MgCdSe2 (R3m), (10-14) surface, ending in half a plane of MgCd over 2 Se, from the bulk band edges; HSE06; electron affinity: 4.46 eV
Li₃BS₃ (Pnma, orthorhombic), Cl incorporated on the S sublattice (Cl_S), defect on 8d at 0.08, 0.59, 0.24, under the growth conditions where it forms most easily; r2SCAN with HSE06 band edges; formation energy with Fermi level in mid gap: 1.72 eV
ScAs₃S₆ (P2₁/m, monoclinic), (001) surface, top layer S (out of AsS₂), then AsS (out of AsS₂) and As; r2SCAN+rVV10; tensile surface stress averaged over directions: 0.3 N/m
Tutton salt Rb₂Mn(SO₄)₂·6H₂O, (001) surface, top layer H (out of OH₂), then a half-occupied layer of H, OH (out of OH₂) and 2 O, from the bulk band edges; r2SCAN+U; electron affinity: 1.26 eV